Computed values

According to harmonic transition-state theory on optB88-vdW//rev-vdW-DF2, the elementary step O2* → 2O* on Ru(0001) in the presence of 9.8 CO* per nm² (in-plane cell area 1.02 nm²) (remark: the same calculation in rev-vdW-DF2 missed its lab check on clean surfaces' barriers; any barrier to entering the layer is left out) has a log10 of the reactive sticking coefficient at 300 °C, neglecting site blocking by the layer of 0.0. According to harmonic transition-state theory on optB88-vdW//rev-vdW-DF2, the elementary step CH3CH2OH* → CH3CH2O* + H* on CH2CHCH2-covered Ir(111) with 2.9 preadsorbed CH2CHCH2 per nm² (in-plane cell area 1.03 nm²) (remark: the same calculation in rev-vdW-DF2 missed its lab check on clean surfaces' barriers; any barrier to entering the layer is left out) has a log10 of the reactive sticking coefficient at 300 °C, neglecting site blocking by the layer of -3.9.